First-principles data

## KInBr3 (P-3), point defect Si_{In} (site 2 of 2), sublattice concentration 1/8
r²SCAN results
net μ_spin per cell: 1 Bohr magnetons
largest local magnetic moment (spin contribution): 0.240 Bohr magnetons

## Ca4AgAu2Bi (R-3m)
LDA results
remark: doubtful: it includes the strain energy of another functional's geometry
ΔH_mix relative to Ca4Ag3Bi (R-3m) and Ca4Au3Bi (R-3m): -4.332 meV/atom